We ran r2SCAN+rVV10, for the best-conducting or the mean polarisation on Li6HgBi (R-3m) (remark: above a zero of ε1 at 1.92 eV that is too damped to count) and found that its lowest plasmon energy (best-conducting or mean polarization) is 10.73 eV.
We ran PBEsol, for the best-conducting or the mean polarisation on SnSbTe (P-3m1) (wavelength: 300, thickness: 10) and found that its lowest plasmon energy (best-conducting or mean polarization) is 15.00 eV.
We ran r2SCAN, for the best-conducting or the mean polarisation on pyrite-type RhTe2 (remark: above a zero of ε1 at 1.16 eV that is too damped to count) and found that its lowest plasmon energy (best-conducting or mean polarization) is 5.97 eV.
We ran r2SCAN+rVV10, for the best-conducting or the mean polarisation on MAX-phase InZr2N and found that its lowest plasmon energy (best-conducting or mean polarization) is 14.56 eV.
We ran r2SCAN+rVV10, for the best-conducting or the mean polarisation on TlNa3Se (No. 139) and found that its lowest plasmon energy (best-conducting or mean polarization) is 2.78 eV.
We ran r2SCAN+rVV10, for the best-conducting or the mean polarisation on CoHf6Te2 (No. 189) (wavelength: 633, thickness: 10) and found that its lowest plasmon energy (best-conducting or mean polarization) is 19.14 eV.
We ran r2SCAN+rVV10, for the best-conducting or the mean polarisation on Bi5Hg2Li3Na2 (No. 107) and found that its lowest plasmon energy (best-conducting or mean polarization) is 11.51 eV.
When BaMg2Sn2 (P4/nmm) (wavelength: 633, thickness: 10) is calculated with r2SCAN+rVV10, for the best-conducting or the mean polarisation (remark: above a zero of ε1 at 1.38 eV that is too damped to count), the lowest plasmon energy (best-conducting or mean polarization) is 11.23 eV.